formula  space group  system  functional  remark  result
ordered W0.5Mo0.5S0.75Se1.25  Pm, No. 6  +2.4% biaxial strain in the (001) plane  MACE-MPA-0+D3(BJ) (machine-learned potential)  -  strain energy per atom 15.87 meV atom⁻¹; average of the two in-plane principal stresses (tension taken as positive) 5.262 GPa
barium carbide  R-3m, No. 166  -  DFT (PBE)  -  average volume per atom 19.6 Å³/atom
Ge3Si3N8  C2  -1% biaxial strain in the (010) plane  DFT (PBEsol)  -  strain energy per atom 1.988 meV atom⁻¹; average of the two in-plane principal stresses (tension taken as positive) -2.977 GPa
intermetallic CuCo3  P-6m2, No. 187  -  PET-OMat-S (machine-learned potential)  -  B_0 172 GPa
silver copper oxide (AgCu7O4)  P2/m, No. 10  +1.5% biaxial strain in the (010) plane, other dimensions held  DFT (PBEsol)  doubtful: the k-points may have missed a band edge, or a crossing of bands  average electron effective mass 1.05 m_0
MoTeO6  Pmn21, No. 31  +1% biaxial strain in the (010) plane  DFT (PBE)  doubtful  mean density of states in a window of roughly ±0.4 eV centred on E_F 0.195 states/eV per atom
chromium manganese selenide (Cr3MnSe4)  P2/m, No. 10  +3.6% uniaxial strain along [100]  DFT (PBEsol)  -  distance from Se to its farthest first-shell neighbor 2.585 angstrom; average Poisson strain -1.327 %
ordered Mg0.125Cd0.5Zn0.375O  Pm, No. 6  +1.2% uniaxial strain along [001]  DFT (PBEsol)  -  strain energy per atom 0.466 meV atom⁻¹; applied uniaxial stress (σ > 0 for tension) 0.943 GPa
titanium tungsten nitride (TiWN2)  P-6m2, No. 187  on the lattice of HfWN2  DFT (PBEsol)  -  mean density of states in a window of roughly ±0.2 eV centred on E_F 0.386 states/eV per atom; average Fermi velocity 2.059 10⁵ m/s
ordered Hf0.125Ti0.875Si  Pm, No. 6  -4.5% biaxial strain in the (001) plane, other dimensions held  DFT (PBEsol)  -  mean NN distance 2.390 angstrom; minimum first-shell distance around Ti 2.442 angstrom; distance from Ti to its farthest first-shell neighbor 2.740 angstrom
InBAsSb  Pmm2, No. 25  -0.5% biaxial strain in the (001) plane  DFT (PBEsol)  -  distance from B to its farthest first-shell neighbor 2.060 angstrom; ε_⊥ (normal to the (001) plane) 0.551 %
1T-tin diselenide  P-3m1, No. 164  +6.75% shear strain between [11-20] and [1-100]  MACE-MPA-0+D3(BJ) (machine-learned potential)  -  strain energy per atom 11.05 meV atom⁻¹; τ 2.034 GPa